Computed values

indium-doped wurtzite Al$_{0.67}$Sc$_{0.33}$N (8.33% of cation sites), σ = 0, single SQS configuration, Al$_{28}$Sc$_{16}$In$_4$N$_{48}$ | r²SCAN (remark: not checked against measurements) | a lattice parameter 3.296 Å | c lattice parameter 5.089 Å
isolated neutral Ne–Ni atom pair, lowest-energy state found, zero impact parameter, as a function of c.m. collision energy | scalar-relativistic ωB97M-V (remark: not checked against measurements) | internuclear separation at closest approach for E = 1000 eV 0.4084 Å | internuclear separation at closest approach for E = 3000 eV 0.2656 Å
CNC(CH₃)NCO(ads) → CH₃C(N)NC(ads) + CO(ads) on Ir(111) | r²SCAN+rVV10//rev-vdW-DF2 (remark: not checked against measurements) | reaction energy for separately adsorbed reactants and products -0.39 eV
loss of one H atom from adsorbed SiHBr$_3$ to the surface, forming SiBr$_3$* and H*, on Si-terminated NbSi$_2$(10$\bar{1}$2) | RPBE//rev-vdW-DF2 (remark: no saddle was found on the path; the reactant is unbound in this method, so this means little) | proposed-path barrier height above the adsorbed initial state 0.01 eV
Hf_Si defect in the first atomic layer of Si-terminated t-MoSi$_2$(112) | rev-vdW-DF2 (remark: this method missed its lab check on pure metals) | substitutional formation energy E$_{form}$ (Hf supplied by solid hafnium, Si removed to solid silicon) -0.03 eV | E$_{seg}$ (vs. equivalent site 4.4 Å deep, negative when this site is preferred) -1.10 eV
SiO$_2$/Si$_{0.75}$Ge$_{0.25}$(001) system with the in-plane lattice parameter fixed to that of Si, regular Si-Si bond (charge 0; 1.4 Å into the Si0.75Ge0.25 from the interface; nearest its centre are Si at 1.1 Å, Si at 1.1 Å and O at 2.2 Å) in a stack | PBEsol on HSE06 geometries (remark: atoms' shifts narrowly missed their lab check; one small model of the interface; the alloy is an ordered stand-in; atoms move off their sites) | initial-state O 1s binding energy shift due to the defect, for a single atom 4.8 Å from the defect centre 0.05 eV
Cu (Fm$\bar{3}$m, #225), Ta-Cl complex formed by replacing two Cu atoms with one Ta and one Cl, separated by 4.96 Å in a supercell with 108 lattice sites, nominal site-to-site distance 5.05 Å, 1 host atom adjacent to both | r²SCAN | shortest chlorine-copper distance 2.43 Å | displacement of Cl from the ideal lattice site 0.10 Å
adsorbate-free monoclinic HfO$_2$($\bar{1}$11) surface, ordered monolayer of the phosphonic acid C18H39O3P (R-PO(OH)2 → RPO3H* + H*, R = octadecyl, H* on a surface anion), 2.29 molecules per square nanometre, with 1 in the computational cell | optB88-vdW on rev-vdW-DF2 geometries (remark: this kind of calculation missed its lab check; such changes were mostly too negative; protons moved, so the layer isn't quite the equation's product) | change in work function after coating, taken as the vacuum-level step with band bending neglected -1.27 eV
reaction SiClF$_3$* → SiClF$_2$* + F* on IrSi(011) | non-spin-polarized r²SCAN+rVV10//rev-vdW-DF2 in VASP (remark: the same calculation in rev-vdW-DF2 missed its lab check; these minima needn't be the lowest) | ΔE‡_fwd relative to the local minimum adjoining the TS on the reactant side 0.583 eV | intrinsic reverse barrier from the local minimum adjoining the transition state on the product side 2.141 eV
sinoite (Si$_2$ON$_2$), interstitial Ta atom (Ta$_{\mathrm{i}}$) | r²SCAN with HSE06 band edges (remark: a lower state may be missing; spin-orbit coupling matters here, and is left out; less sure for a partly filled d or f shell; a charge may not be stable; an unsure finite-size correction; the carriers may be the host's own; the host's gap may be too narrow) | E(3+/4+) - E$_{VBM}$ 0.27 eV | E$_{CBM}$ - E(3+/4+) 6.35 eV
RuAl(110) with 9.0 F per nm² on its terrace, etch step *AlF + *F → AlF2(g) (the Al is an adatom, and takes F from the terrace), 1.00 nm² cell | RPBE//r²SCAN+rVV10 (remark: not checked against measurements; its electronic state is in doubt; r2SCAN+rVV10's magnetism here may be an artefact) | reaction energy with the adsorbed products as the final state -0.44 eV
gas-phase reaction Al(C2H5)2F → Al(C2H5)F + C2H5 | a collision-limit estimate on CCSD(T)//PBE0-D3(BJ) with Lindemann falloff (remark: not checked against measurements) | log10 of an upper bound on the rate constant in s⁻¹ at 300 °C, in 100 Pa of N$_2$ -9.6
gas-phase reaction Hf(N(CH3)2)3Cp + SiH(NH2)3 → HfH(N(CH3)2)2Cp + Si(NH2)3(N(CH3)2), second reactant: a molecular model of a hydride on nitride; surface modeled: silicon nitride | ωB97X-D3(BJ) | r_Hf–H (new bond in product 1) 1.88 Å | Mayer bond index for the Hf-H bond formed in the first product 0.98 | q$_{Hirshfeld}$(Hf) in product 1 0.54 e | length of the newly formed Si–N bond in the second product 1.72 Å | Si–N Mayer bond order in the second product (new bond) 1.11 | partial atomic charge of silicon in the second product (Hirshfeld method) 0.47 e
gas-phase reaction Al(hfac)Cl2 → Al(hfac)Cl + Cl, hfac: hexafluoroacetylacetonate | CCSD(T)//PBE0-D3(BJ) (remark: not checked against measurements) | heat of reaction, ΔH, at 298 K 428.8 kJ/mol
gaseous SeF6, name: selenium hexafluoride | r²SCAN-D4//ωB97X-D3(BJ) (remark: not checked against measurements) | vertical ionization potential 14.34 eV | IE_ad (cation made up of loosely associated fragments) 14.23 eV | vertical first electron affinity 1.57 eV | vertical detachment energy of the anion 4.44 eV
clean (100) surface of TiN, C atom (bonded to 2 H, O and C) of intact adsorbed BuOH, surface coverage 0.86 nm⁻² | PBEsol ΔSCF on r²SCAN+rVV10 geometries (remark: not checked against measurements; the hole is probably overscreened in this small cell) | core-level C 1s binding-energy shift (relative to C bonded to 2 H, O and C in gaseous BuOH, after adding the adsorbate-free surface's work function) -1.43 eV
clean Si(001)-2×1, strained by −1.5% in its plane, reaction SiHCl3(g) → SiHCl2* + Cl* (dissociative adsorption; the two halves go to the two atoms of one dimer) at whichever two nearby dimer atoms give the lowest path (bare Si and bare Si), 2.29 nm² cell | HSE06-D3(BJ)//r²SCAN+rVV10 (remark: r2SCAN+rVV10 missed its lab check on barriers) | forward reaction barrier from the adsorbed state 0.12 eV | transition-state energy relative to the separated reactants -0.44 eV | activation energy for the back reaction 2.21 eV | energetic span of the reaction path (largest rise from any state to a later one) 0.12 eV
gas-phase reaction As(NHtBu)3 → As(NHtBu)2 + NHtBu | a collision-limit estimate on r²SCAN-D4//PBE0-D3(BJ) (remark: not checked against measurements) | log10 of an upper bound on the high-pressure rate constant in s⁻¹ at 200 °C -5.4 | log10 of an upper bound on the high-pressure rate constant in s⁻¹ at 300 °C -0.7 | log10 of an upper bound on the high-pressure rate constant in s⁻¹ at 400 °C 2.7
a 6-atom Ti cluster on monolayer WSe2, lowest form found, unreacted with the surface | rev-vdW-DF2 (remark: the same calculation in r2SCAN+rVV10 missed its lab check; rests on an intact structure that is metastable against reacting with the surface) | energy per atom to break the cluster up completely into isolated adatoms on the surface 1.77 eV | single-atom removal energy, referenced to an isolated adatom on the surface 2.38 eV | E/atom above the bulk metal 1.84 eV | E$_b$ = (E$_{slab}$ + n E$_{atom}$ − E$_{cluster}$/slab)/n 3.54 eV | reaction energy for dissociation into adsorbed fragments of 4 and 2 atoms 3.14 eV | reaction energy for dissociation into adsorbed fragments of 3 and 3 atoms 1.69 eV
Ge(100)-(2×1)-H phase with all dimers doubly occupied as H–Ge–Ge–H, band of the rock of CH3 bonded to C (mixed with the skeletal bend at N bonded to two C and Hf; skeletal bend at Hf bonded to Ge and three N; the 4th highest in wavenumber of 4 such; 2 modes per cell) at the reacting site after the step Ge-H* + Hf(NEtMe)4 → Ge-Hf(NEtMe)3* + HNEtMe, cell covering 1.3 square nanometres | r²SCAN+rVV10 (remark: not checked against measurements; this method's intensities are noisy on Si and Ge, and weak ones by twofold or more; the product may have lower forms) | I$_{IR}$ per cell (E ⊥ surface) 1.2 km/mol
the gas-phase dissociation BrF4⁺ → BrF3⁺ + F | ωB97M-V//ωB97X-D3(BJ) (remark: not checked against measurements) | reaction energy for dissociation at 0 K 2.28 eV
CHCHCC on Ru(10$\bar{1}$5) | rev-vdW-DF2 | q$_{Bader}$(ads) -1.01 e | ΔΦ (after minus before adsorption) at one adsorbate per 1.35 nm² -0.22 eV | highest harmonic vibrational frequency of the adsorbate 2998 cm⁻¹
isolated neutral Ca–W atom pair, ΔE = E$_{pair}$ − ΣE_atom, lowest electronic state identified | scalar-relativistic MP2 (remark: not checked against measurements; lacks spin-orbit coupling, which matters here; less sure, as one determinant describes the pair poorly) | interaction energy at a separation of 2 Å 2.116 eV
TaNiB2 (Pnma), r2SCAN structure, axes b < a < c | GGA-PBEsol | average carrier speed at the Fermi level 4.19 ×10⁵ m/s